DFT results

Calculations on the gas-phase reaction ZnCl(NEtMe) → Zn(NEtMe) + Cl with PBE0-D3(BJ) yield an initial-state Zn-Cl bond length for the ligand that is lost of 2.075 Å, a sum of Wiberg-Mayer bond orders to the leaving ligand of 0.49, a relaxed force constant (1/compliance constant) of the scissile bond of 259 N/m, a total Bader charge of the departing ligand in the reactant complex of -0.59 e and an electronic bond dissociation energy without fragment relaxation of 456 kJ/mol.